Calculated properties

FePS3 in C2/m | rVV10 (remark: not the ground state) | magnetic moment 0.00 μB/atom
Co4PdPt in R-3m | DFT (PBE) (remark: doubtful) | magnetic moment 1.39 μB/atom
CdTm in Pm-3m, constrained to the TmZn lattice | DFT (PBEsol) | magnetic moment 0.64 μB/atom
FeLa2SrO6 in R-3 | rSCAN | magnetic moment 0.40 μB/atom
NiO, isolated sheet | WC | magnetic moment 0.53 μB/atom
PdNi in P6_3/mmc | DFT (r2SCAN) | magnetic moment 0.57 μB/atom
Fe6LiGe3Si in R3m, -3.6% strain along the [0001] axis, no transverse cell relaxation | DFT (PBEsol) | magnetic moment 0.84 μB/atom
Fe2ZrC in Fm-3m, constrained to the TiFe2C lattice | DFT (r2SCAN) | magnetic moment 0.01 μB/atom
Hf2VSnSe8 in P-3m1, +3% shear strain between [11-20] and [1-100] | PBE+D3(BJ) | magnetic moment 0.09 μB/atom
Ag3Ni3Fe2 in P4mm | LAK | magnetic moment 1.09 μB/atom
CuRh4Fe5 in P4/m | DFT (PBE) | magnetic moment 1.96 μB/atom
MoTiS2Te2 in P-6m2, (0001) biaxial strain, ε = -0.75% | DFT-LDA | magnetic moment 0.00 μB/atom
FeSi in P2_13, constrained to the RuSi lattice | RPBE | magnetic moment 0.53 μB/atom [measured: unstrained FeSi (phase not stated): saturation moment per atom = 0.1 μB (5 K, disordered alloy, per Fe atom, magnetisation measurements)]
Mn2TeSe in P3m1, collinear AFM, moments changing sign from one (11-20) plane to the next | DFT (PBE) | magnetic moment 0.00 μB/atom
Bi2MnTe4 in R-3m, +4.5% [11-20] uniaxial strain | DFT-LDA (remark: not the ground state) | magnetic moment 0.71 μB/atom
CuSmBiO4 in I4mm | DFT (PBEsol) | magnetic moment 0.69 μB/atom
Ni2CoMg6 in P2 | DFT-LDA | magnetic moment 0.00 μB/atom
Ti4FeMnO8 in F-43m, (001) biaxial strain, ε = -2% | DFT (PBE) | magnetic moment 0.44 μB/atom
Co6MnO8 in R-3m | DFT (r2SCAN) | magnetic moment 0.20 μB/atom
FePt2Li in P4/mmm, on the lattice of FePt2Ni | WC | magnetic moment 0.91 μB/atom
Co5Re3 in Pmm2, (010) biaxial strain, ε = +2.4% | DFT (PBEsol) | magnetic moment 0.61 μB/atom
GdCdBi2 in P6/mmm | PBE+U | magnetic moment 0.00 μB/atom
MnFePtNi5 in Immm | LDA (VWN) | magnetic moment 1.16 μB/atom
SbVSe4 in P-6m2, (0001) biaxial strain, ε = -2% | DFT-LDA | magnetic moment 0.14 μB/atom
CoFeGeO4 in Pnma | PBE+U | magnetic moment 0.00 μB/atom
NbNi3Li2O8 in P6_3mc | DFT (PBE) | magnetic moment 0.21 μB/atom
AgTiCo6C2 in P4/mmm | DFT (PBEsol) | magnetic moment 0.15 μB/atom
MnBr2 in C2/m, at 0.5 GPa | r2SCAN+rVV10 | magnetic moment 0.00 μB/atom
La2Ni15In11 in Cm | DFT (PBE) | magnetic moment 0.00 μB/atom
ZnCoSiO4 in Imma, biaxially strained by +2% in the (100) plane, cell otherwise fixed | DFT (PBEsol) | magnetic moment 0.00 μB/atom
Fe2PBr in R-3m, at 9 GPa | revTPSS | magnetic moment 0.49 μB/atom
orthorhombic CrLaO3, collinear AFM, moments changing sign from one (110) plane to the next | r2SCAN+rVV10 | magnetic moment 0.00 μB/atom